First-principles data

formula & symmetry & method & calculated least direct gap [eV] & calculated band gap with spin-orbit coupling [eV] \\
\hline
CdCl$_6$Zr & P$\bar{3}$1m & HSE06 & 4.56 & 4.55 \\